HfZr3Ni2Ge2Si2 (Cm), at 2.5 GPa by DFT (r2SCAN) -> density of states within about 0.2 eV of the Fermi energy 0.539 states/eV per atom
TaRu₃ (Pmm2) by DFT (PBEsol) -> density of states within about 0.2 eV of the Fermi energy 0.975 states/eV per atom, Fermi velocity averaged over the Fermi surface 3.739 10⁵ m/s
DySnO (P4/nmm) by WC (remark: not the ground state) -> density of states within about 0.2 eV of the Fermi energy 4.725 states/eV per atom, spin polarization near the Fermi level -94.11 %, largest atomic spin magnetic moment 4.787 μB
LaOs₂Hg₂C (P4/mmm) by DFT-LDA -> density of states within about 0.2 eV of the Fermi energy 0.655 states/eV per atom, G_VRH 87.71 GPa, VRH Young's modulus 227.5 GPa, elastic stiffness constant C11 384.6 GPa, elastic stiffness constant C12 117.9 GPa, elastic stiffness constant C13 124.1 GPa
Sc₂Ag₂Cu₂CdIn (P-4m2) by DFT-LDA -> density of states within about 0.2 eV of the Fermi energy 0.504 states/eV per atom
HfFeCd₄ (F-43m) by DFT (r2SCAN) (remark: not the ground state) -> density of states within about 0.2 eV of the Fermi energy 0.538 states/eV per atom, spin polarization near the Fermi level 4.52 %, largest atomic spin magnetic moment 3.093 μB
Au2CuSn (Fm-3m) by r2SCAN+rVV10 -> density of states within about 0.2 eV of the Fermi energy 0.257 states/eV per atom, Fermi velocity averaged over the Fermi surface 9.732 10⁵ m/s
Hf₄InC₂Sb (P-6m2), at 7.5 GPa by DFT (r2SCAN) (remark: doubtful: the average over energy may be far from the value at the Fermi level itself, and can even change the other way) -> density of states within about 0.2 eV of the Fermi energy 0.312 states/eV per atom
Cu₂RhCo₄Ni (P4/mmm), on the lattice of Ir2RhCo4Ni by vdW-DF-C09 -> density of states within about 0.2 eV of the Fermi energy 1.534 states/eV per atom, spin polarization near the Fermi level -74.05 %, largest atomic spin magnetic moment 1.665 μB
MgZrZn (P4/nmm), +4.5% shear strain between [100] and [001] by hybrid DFT (HSE06) -> density of states within about 0.2 eV of the Fermi energy 0.498 states/eV per atom, strain energy 8.654 meV per atom, shear stress τ 3.065 GPa
Hf3Fe4Al (R-3m) by rev-vdW-DF2 -> density of states within about 0.2 eV of the Fermi energy 0.829 states/eV per atom
TiBi (Pm-3m) by rMS-RPBEl -> density of states within about 0.2 eV of the Fermi energy 1.327 states/eV per atom, Fermi velocity averaged over the Fermi surface 3.556 10⁵ m/s
FeAg₂Al₃Ga₃ (P-62m), on the lattice of FeZn2Al3Ga3 by DFT-LDA -> density of states within about 0.2 eV of the Fermi energy 0.624 states/eV per atom
Ga (elemental gallium) (Pa-3) by WC (remark: doubtful) -> density of states within about 0.2 eV of the Fermi energy 0.370 states/eV per atom
FeCoPd₆ (P4/mmm), at 10 GPa by MS-PBEl -> density of states within about 0.2 eV of the Fermi energy 0.744 states/eV per atom, spin polarization near the Fermi level -29.60 %, largest atomic spin magnetic moment 3.361 μB
FeHgO (C2/m), no spin by r2SCAN-L -> density of states within about 0.2 eV of the Fermi energy 0.912 states/eV per atom
Hf₃Te₂ (I4/mmm), +2.25% uniaxial strain along [100], other dimensions held by HSE06+D3(BJ) -> density of states within about 0.2 eV of the Fermi energy 0.310 states/eV per atom
ordered In₀.₆Ga₀.₄As (P4/mmm) by hybrid DFT (HSE06) (remark: doubtful) -> density of states within about 0.2 eV of the Fermi energy 0.289 states/eV per atom
ScPt2Ga7 (I4/mmm), +2.4% biaxial strain in the (110) plane by DFT (r2SCAN) -> density of states within about 0.2 eV of the Fermi energy 0.255 states/eV per atom, mean in-plane normal stress in the tension-positive convention 3.545 GPa
IrCo₄Al₅ (P4/mmm) by BLYP -> density of states within about 0.2 eV of the Fermi energy 0.501 states/eV per atom
LuScMn₄C₄ (F222) by MVS -> density of states within about 0.2 eV of the Fermi energy 0.734 states/eV per atom
Zr₃S₂Se₂Te₂ (P-3m1), -1% biaxial strain in the (0001) plane by rev-vdW-DF2 -> density of states within about 0.2 eV of the Fermi energy 0.254 states/eV per atom, strain energy 2.188 meV per atom, mean in-plane normal stress in the tension-positive convention -1.219 GPa
MgInSnPb (P4mm) by BLYP -> density of states within about 0.2 eV of the Fermi energy 0.481 states/eV per atom
K₂AlF₆ (P-3m1), at 15 GPa by BEEF-vdW (remark: doubtful: the average over energy may be far from the value at the Fermi level itself, and can even change the other way) -> density of states within about 0.2 eV of the Fermi energy 1.347 states/eV per atom
Fe5Ir (Amm2) by TM (remark: doubtful) -> density of states within about 0.2 eV of the Fermi energy 0.957 states/eV per atom, spin polarization near the Fermi level -11.86 %, largest atomic spin magnetic moment 1.798 μB
UCuP₂ (I4/mmm), +1.5% biaxial strain in the (001) plane by PBEsol+SOC (remark: doubtful) -> density of states within about 0.2 eV of the Fermi energy 1.414 states/eV per atom, largest atomic spin magnetic moment 0.927 μB, maximum on-site orbital magnetic moment (absolute value) 1.169 μB
AgFeRh₄Al₂ (P4/mmm) by DFT (PBEsol) -> density of states within about 0.2 eV of the Fermi energy 0.497 states/eV per atom, spin polarization near the Fermi level -1.54 %, G_VRH 77.88 GPa, VRH Young's modulus 207.7 GPa, elastic stiffness constant C11 329.4 GPa, elastic stiffness constant C12 115.7 GPa
V8CrRe (C2/m) by hybrid DFT (HSE06) (remark: doubtful: it relaxed to a cell whose proportions differ from the given one's by over 8%) -> density of states within about 0.2 eV of the Fermi energy 0.806 states/eV per atom
ScZr2Au3Al3 (Amm2), +2% biaxial strain in the (001) plane by DFT (r2SCAN) -> density of states within about 0.2 eV of the Fermi energy 0.398 states/eV per atom, strain energy 9.607 meV per atom, mean in-plane normal stress in the tension-positive convention 3.932 GPa
AuSn (P4/mmm) by PBEsol+SOC -> density of states within about 0.2 eV of the Fermi energy 0.441 states/eV per atom, Fermi velocity averaged over the Fermi surface 11.66 10⁵ m/s
Zr₆C₂N (P-31m) by DFT-LDA -> density of states within about 0.2 eV of the Fermi energy 0.915 states/eV per atom
Bi2Te3-type indium sesquitelluride, +2.25% uniaxial strain along [11-20] by DFT-LDA -> density of states within about 0.2 eV of the Fermi energy 0.312 states/eV per atom